First-principles data

stannite Cu2BeSnS4 was studied in derived from the RPA on formation and cohesion (on r2SCAN's orbitals), where its formation energy per sulfur atom in the random phase approximation equals -1.31 eV.